Computed values

When the band of the twist of CH2 bonded to C and N (mixed with the twist of CH2 bonded to two C; the lower in wavenumber of 2 such; one mode per cell) at the reacting site after the step O-H* + SiMe3(NC4H8) → O-SiMe2(NC4H8)* + CH4 on low-cristobalite SiO<sub>2</sub>(101) (single-silanol coverage: 4.9 nm⁻²) (slab model with a cell area of 1.6 nm²) is calculated with GGA-PBEsol (remark: not checked against measurements; the product may have lower forms; rough, from few k-points), the sum of the two in-plane components of the infrared intensity per cell is 3.5 km/mol. When dissolved Ir in Al<sub>2</sub>Pt (space group #225) (Δμ<sub>i</sub> ≤ 0 and vacancy E<sub>f</sub> ≥ 0 as the only bounds on the rich limits, no limits from other compounds) is calculated with RPBE on r2SCAN geometries (remark: the same calculation in r2SCAN missed its lab check), the Q (V_Al mechanism, equilibrium, Pt-rich, from the most stable site) is 1.92 eV and the Al-rich equilibrium activation enthalpy of diffusion via V_Al, with its most stable site as the zero of energy is 6.94 eV. When an O atom (bonded to 2 In and 1 Ga; 2.96 Å from the defect) at interstitial H (charge -1; as a hydroxyl; nearest metals Zn at 2.5 Å, Zn at 2.6 Å, Zn at 2.6 Å, Zn at 2.6 Å and In at 2.7 Å) in amorphous phase of In-Ga-Zn-O with 1:1:2 cation stoichiometry is calculated with r²SCAN (remark: such values missed their lab check; a learned potential made the glass; it may ionize in a larger cell; metals trap two of the electrons, and in HSE06 such forms are almost never as stable as charge +1; includes a lasting rearrangement of the glass), the NQCC C_Q for ¹⁷O is 4.86 MHz and the η (EFG) is 0.75. When SiH<sub>2</sub>I<sub>2</sub> + SiHCl<sub>3</sub> → SiHI<sub>2</sub>SiCl<sub>3</sub> + H<sub>2</sub> (silylation, gas phase) is calculated with CCSD(T)//ωB97X-D3(BJ) (remark: not checked against measurements), the enthalpy of reaction at 298 K is 5.5 kJ mol⁻¹. We ran RPBE on r2SCAN geometries on vacancy-assisted Si migration in Al<sub>3</sub>Ni<sub>2</sub> (space group #164) (substitutional on the Ni site, paired with V_Ni) (remark: not checked against measurements) and found that its binding energy of the solute–vacancy pair (positive values mean binding) is 0.21 eV. We ran r²SCAN on the complex formed by Ba replacing Hf and a Li interstitial in monoclinic HfO<sub>2</sub> (space group #14) (charge -1, atom: O with 1 Li at 1.89 Å, 2 Hf at 1.95 to 2.06 Å and 1 Ba at 2.40 Å, 1.9 Å from the defect) and found that its QTAIM atomic charge of O in the ground state is -1.33 e and its O Bader charge variation ΔQ with respect to the perfect lattice is -0.04 e. We ran r²SCAN on interstitial Pt in θ-Al2O3 (space group C2/m) (in the lowest form on its migration path) (remark: a rival form or path lies close; not checked against measurements) and found that its relaxation volume for q = +2, E<sub>F</sub> at the VBM is 24.1 Å3 and its relaxation volume in charge state +2 with the Fermi level at the conduction band minimum is 38.4 Å3. We ran HSE on the complex formed by O replacing P and Si replacing Ga in GaP (charge +1, spin 1/2, about Cs symmetry, nucleus: Ga with 4 P at 2.36 to 2.39 Å, 3.82 Å from the atom with the most spin, mean of 2 alike) (remark: this charge is never the stable one; the isotropic part lacks core polarization) and found that its gallium-69 hyperfine parameter along the principal axis of weakest coupling is 51.1 MHz, its intermediate-magnitude principal value of the ⁶⁹Ga hyperfine tensor is 51.9 MHz and its largest-magnitude principal value of the ⁶⁹Ga hyperfine tensor is 57.7 MHz. When Ar trapped at a vacancy of Ta in NTa (space group #187) (Ar coordinated by 6 N and 8 Ta) is calculated with r²SCAN, the nearest Ar–N separation is 2.44 angstrom, the nearest Ar–Ta separation is 2.85 angstrom and the Ar–vacancy distance (vacancy on the nearest ideal Ta site) is 0.00 angstrom. When the aqueous-phase reaction between NH<sub>2</sub>OH and SiH(SiH<sub>3</sub>)(OSiH<sub>3</sub>)<sub>2</sub> forming Si(ONH<sub>2</sub>)(SiH<sub>3</sub>)(OSiH<sub>3</sub>)<sub>2</sub> and H<sub>2</sub> (undissociated species, c = 1 mol/L, pure H2O as implicit solvent only) is calculated with r2SCAN-D4/SMD//B3LYP-D4 (remark: checked against only a few measurements), the reaction free energy at 25 °C is -86.9 kJ mol⁻¹. We ran HISS on the complex formed by S replacing C and interstitial C in 4H-CSi (at the k site of the C sublattice, magnetization 1 μB (charge state +3) and 0 μB (charge state +2), metastable geometry in charge state +2) (remark: the pair isn't bound at some charges; such values missed their lab check) and found that its vertical emission energy for radiative electron capture at charge state +3 is 1.99 eV, its vertical optical ionization energy, electron to the conduction band, initial charge state +2 is 3.54 eV, its vertical emission energy for radiative hole capture at charge state +2 is 0.14 eV and its vertical absorption energy for exciting a valence band electron to the defect at charge +3 is 1.69 eV. We ran harmonic transition-state theory on r2SCAN+rVV10//rev-vdW-DF2 on the RhCl(PF3)2* + B* → Rh(PF3)2* + BCl* step on the (100) surface of Rh (remark: the same calculation in rev-vdW-DF2 missed its lab check on barriers; a ligand is bound by another atom than usual; the barrier may be far too high, as the path may not begin at the reactant's lowest pose) and found that its lg(k<sub>rev</sub>/s⁻¹) at 300 °C, site-normalised, unit coverages is 6.0.